Computed values

crystal	symmetry	case	method	remark	result
ordered Ge0.25Sn0.75	P-4m2, #115	-	GFN1-xTB (tight binding)	-	second-order elastic constant C44 24.69 GPa
GeBi4Te7	P-3m1, #164	-	rev-vdW-DF2	-	average volume per atom 33.4 Å³ per atom
GaTe	-	two-dimensional crystal	PBE+D3	-	average two-dimensional elastic modulus E_2D 56.24 N/m
ScLuAl2O6	I-42m, #121	-	PBEsol	-	directional harmonic mean hole mass ⟨1/m_h*⟩⁻¹ 1.119 m₀
Cd2Hg5S7	R3m, #160	-	WC	-	E_form -0.38 eV/atom
LaLuO3	P3m1	-	SevenNet-l3i5 (machine-learned potential)	without LO-TO splitting	top zone-centre optical mode 509 1/cm
InN	P-6m2	-	GFN1-xTB (tight binding)	-	relative energy vs. the wurtzite polymorph 386.4 meV per atom
PtPdGeSi	Pmn21, #31	under uniaxial strain of +2% in the [001] direction	PBE	-	average volume per atom 16.0 Å³ per atom
YLuSc2O6	P-6m2, #187	-	r2SCAN0	-	calculated direct band gap 5.947 eV
SrCa2F6	I4/mmm, #139	-	r2SCAN+D3(BJ)	-	Voigt–Reuss–Hill shear modulus 40.73 GPa; Hill Young's modulus E_H 105.5 GPa; second-order elastic constant C11 135.9 GPa; second-order elastic constant C12 68.51 GPa; second-order elastic constant C13 50.76 GPa
W3MoTeSe7	Pm, #6	-	GFN1-xTB (tight binding)	doubtful: it relaxed to a cell whose proportions differ from the given one's by over 8%	average volume per atom 19.3 Å³ per atom
Ba2SnPbO6	P4/mmm	P4/mmm order with 67% unlike pairs	HSE06	-	calculated bandgap energy 0.62 eV